DFT results

At the PBEsol on HSE06 geometries level, the Si_Hf-Si_Hf associate in polar orthorhombic HfO2 (Pca2_1) (charge -1, spin 1/2, about C1 symmetry, nucleus: Hf with 7 O at 2.05 to 2.68 Å, 3.24 Å from the atom with the most spin) (remark: this charge is never the stable one; the electron may be partly the host's own; the isotropic part lacks core polarization) shows an isotropic hyperfine coupling constant of ¹⁷⁷Hf of 15.4 MHz and a ¹⁷⁷Hf anisotropic hyperfine parameter b (A∥ = a + 2b) of 0.94 MHz.